Computed values

| Compound | Symmetry | System | Method | Remark | Result | experimental value |
|---|---|---|---|---|---|---|
| FeB-type TiSi | Pnma | +1.6% biaxial strain in the (100) plane, other dimensions held | HSE06 | - | calculated band-gap energy 0.00 eV | unstrained TiSi (Pnma): band gap 0 eV (metallic, no gap) |
| ZnInGaZrN4 | Pm | - | PET-OMAD-S (machine-learned potential) | - | shear modulus (VRH average) 51.35 GPa; E_Hill 137.6 GPa; Poisson's ratio from the Hill-averaged bulk and shear moduli 0.340; longitudinal sound velocity v_l (polycrystalline) 5.875 km s⁻¹; polycrystalline transverse sound velocity 2.895 km s⁻¹; Debye temperature derived from elastic moduli 406.9 K | - |
| HfIr2 | Cmmm | - | OFR2 | - | electronic DOS in a window of about ±0.2 eV centered on the Fermi energy 0.594 states/eV per atom | - |
| Y2NBi | P4/nmm | - | HISS | - | volume per atom 23.2 Å3/atom | - |
| GeAs2Te4 | R-3m | -1.2% biaxial strain in the (0001) plane | GW (G0W0@r2SCAN) | - | calculated min. direct gap 0.545 eV | - |
| Hf2NbC3 | P-3m1 | +0.8% uniaxial strain along [0001] | r²SCAN | - | cell length a 3.235 angstrom; cell length c 8.008 angstrom; mass per unit volume 11.12 g/cm³; avg. NN distance r_NN 2.287 angstrom; shortest Nb nearest-neighbour distance 2.268 angstrom; longest Nb bond length in the first coordination shell 2.268 angstrom | - |
| La5YAu4Ag2 | I4mm | - | PBEsol | - | volume per atom 25.4 Å3/atom | - |
| TiMo3S6Te2 | P3m1 | - | HSE06+D3(BJ) | - | electronic DOS in a window of about ±0.4 eV centered on the Fermi energy 0.141 states/eV per atom | - |
| Pb4CdTeSe4 | I4/m | - | r²SCAN | - | calculated band-gap energy 0.67 eV | - |
| LuO | P6_3/mmc | on the lattice of ScO | PBEsol | - | product of resistivity and electron mean free path along the c direction 5.918 10⁻¹⁶ Ω m² | - |
| Mo3Cr5 | P4/mmm | - | HISS+SOC | - | volume per atom 12.8 Å3/atom | - |
| HfCu4Al3 | P4/mmm | - | PET-OMat-S (machine-learned potential) | without LO-TO splitting | highest-frequency Γ mode without LO–TO splitting 309 cm⁻¹ | - |
| Cd2YSbO6 | R3 | on the lattice of Cd2YBiO6 | r²SCAN | - | static dielectric constant 17.2 | - |
| W2CuPd3 | Pmm2 | - | MGGAC | - | electronic DOS in a window of about ±0.2 eV centered on the Fermi energy 0.539 states/eV per atom | - |
| MgVI4 | P2/m | - | vdW-DF-cx | - | net spin moment 0.50 μB per atom | - |
| TaTiNb4Si4 | P4/m | -0.5% biaxial strain in the (001) plane | HSE06 | - | lowest optical-branch frequency at the BZ center (negative for an imaginary mode) 106.4 cm⁻¹ | - |